gas-phase dissociative electron attachment e⁻ + MoO2(Me-amd)2 → MoO(Me-amd)2⁻ + O, Me-amd: N,N'-dimethylacetamidinato / PBE0-D3(BJ)//ωB97X-D3(BJ) (remark: not checked against measurements) / thermochemical threshold E_th(0 K) 5.42 eV
gas-phase dissociative electron attachment e⁻ + Ta(NtBu)(NMe2) → Ta(NtBu) + NMe2⁻ / ωB97M-V//ωB97X-D3(BJ) (remark: not checked against measurements) / thermochemical threshold E_th(0 K) 3.20 eV
EI fragmentation Zr(SiH3)Cl3 + e⁻ → [SiH3]⁺ + ZrCl3 + 2e⁻ (gas phase) / B2GP-PLYP-D3(BJ)//ωB97X-D3(BJ) (remark: not checked against measurements) / thermochemical threshold E_th(0 K) 10.43 eV
gas-phase dissociative electron attachment e⁻ + Et2S → CH3CHSCH2CH3 + H⁻, parent molecule: diethyl sulfide / r2SCAN-D4//ωB97X-D3(BJ) (remark: not checked against measurements) / thermochemical threshold E_th(0 K) 2.97 eV
gas-phase reaction e + TaF(OH) → Ta(OH) + F⁺ + 2e / PBE0-D3(BJ)//ωB97X-D3(BJ) (remark: not checked against measurements; a ground state's spin is unsure) / thermochemical threshold E_th(0 K) 24.20 eV
gas-phase dissociative electron attachment e⁻ + HfCpMe3 → HfCpMe2 + CH3⁻ / r2SCAN-D4//ωB97X-D3(BJ) (remark: not checked against measurements) / thermochemical threshold E_th(0 K) 3.30 eV
F⁻ formation from gaseous IrF(CO)2 by electron-induced ion-pair dissociation, leaving Ir(CO)2⁺ / PBE0-D3(BJ)//ωB97X-D3(BJ) (remark: not checked against measurements; a ground state's spin is unsure) / thermochemical threshold E_th(0 K) 9.91 eV
the gas-phase ion-pair formation e⁻ + ZnMe(NEt2) → ZnMe⁻ + NEt2⁺ (rearranged) + e⁻ / B2GP-PLYP-D3(BJ)//ωB97X-D3(BJ) (remark: not checked against measurements) / thermochemical threshold E_th(0 K) 7.39 eV
H-atom loss on electron ionization of gaseous GeH2(NH2) (products: GeH(NH2)⁺ + H + 2 e⁻) / B2GP-PLYP-D3(BJ)//ωB97X-D3(BJ) (remark: not checked against measurements) / thermochemical threshold E_th(0 K) 10.30 eV
EI fragmentation PH2(NH2) + e⁻ → [NH2]⁺ + PH2 + 2e⁻ (gas phase) / r2SCAN-D4//ωB97X-D3(BJ) (remark: not checked against measurements) / thermochemical threshold E_th(0 K) 14.04 eV
the gas-phase dissociative electron attachment e⁻ + TaOCl3 → TaCl3⁻ + O / B2GP-PLYP-D3(BJ)//ωB97X-D3(BJ) (remark: not checked against measurements; a ground state's spin is unsure) / thermochemical threshold E_th(0 K) 7.08 eV
O⁻ formation from gaseous Si(O)H(OH) by electron-induced ion-pair dissociation, leaving SiH(OH)⁺ / r2SCAN-D4//ωB97X-D3(BJ) (remark: not checked against measurements) / thermochemical threshold E_th(0 K) 13.44 eV